{"compound": "Sb(SO4)Cl", "space_group": "#11", "system": "element: Sb", "method": "DFT-r2SCAN", "difference between the highest and lowest ¹²¹Sb site isomer shifts [mm/s]": 0.00, "nuclear quadrupole coupling constant (NQCC) of ¹²¹Sb [mm/s]": 16.79}
{"compound": "SbPSO7", "space_group": "#1", "system": "element: Sb", "method": "DFT-r2SCAN", "difference between the highest and lowest ¹²¹Sb site isomer shifts [mm/s]": 0.00, "nuclear quadrupole coupling constant (NQCC) of ¹²¹Sb [mm/s]": 10.49}